Computed values

crystal; space group; case; method; remark; result
monoclinic HfO2; P21/c, no. 14; Sn on the Hf site paired with Ti on the Hf site, charge +1, spin 1/2, about C1 symmetry, nucleus: O with 1 Ti at 2.06 Å, 1 Hf at 2.23 Å and 1 Sn at 2.27 Å, with the most spin; DD-PBE0 on HSE06 geometries; -; "isotropic ¹⁷O hyperfine coupling a -45.2 MHz; axial ¹⁷O hyperfine coupling b (A∥ = a + 2b) -121 MHz; quadrupole coupling eQVzz/h of ¹⁷O -13.3 MHz; net spin on the atom (in its Voronoi cell) 0.817 electrons"
sapphire (Al2O3); -; Hf on the Al site paired with H at an interstitial site, charge +1, spin 1/2, about C1 symmetry, nucleus: O with 4 Al at 1.88 to 2.00 Å and 1 H at 2.03 Å, 2.03 Å from the atom with the most spin, mean of 2 alike; HSE06 hybrid DFT; this charge is never the stable one; "isotropic ¹⁷O hyperfine coupling a -24.0 MHz; axial ¹⁷O hyperfine coupling b (A∥ = a + 2b) -8.82 MHz; quadrupole coupling eQVzz/h of ¹⁷O 2.06 MHz; field-gradient asymmetry η 0.49; net spin on the atom (in its Voronoi cell) 0.047 electrons; net s spin on the atom (in its PAW sphere) 0.003 electrons"
baddeleyite (ZrO2); -; Sc on the Zr site paired with Y on the Zr site, charge -1, spin 1/2, about C1 symmetry, nucleus: O with 1 Sc at 2.15 Å, 1 Zr at 2.18 Å and 1 Y at 2.36 Å, with the most spin; HSE06 hybrid DFT; this charge is never the stable one; "isotropic ¹⁷O hyperfine coupling a -41.7 MHz; axial ¹⁷O hyperfine coupling b (A∥ = a + 2b) -125 MHz; quadrupole coupling eQVzz/h of ¹⁷O -15.5 MHz; field-gradient asymmetry η 0.22; net spin on the atom (in its Voronoi cell) 0.860 electrons; net s spin on the atom (in its PAW sphere) 0.011 electrons"
ordered Hf0.5Zr0.5O2; Pc, no. 7; W on the Hf site paired with an O self-interstitial, polar orthorhombic phase, Hf and Zr in alternate (001) planes, charge +1, spin 1/2, about C1 symmetry, nucleus: O with 2 Zr at 2.02 to 2.16 Å and 1 Hf at 2.09 Å, 2.48 Å from the atom with the most spin; DD-PBE0 on HSE06 geometries; this charge is never the stable one; "isotropic ¹⁷O hyperfine coupling a -4.61 MHz; axial ¹⁷O hyperfine coupling b (A∥ = a + 2b) -4.42 MHz; quadrupole coupling eQVzz/h of ¹⁷O 2.14 MHz; net spin on the atom (in its Voronoi cell) 0.023 electrons"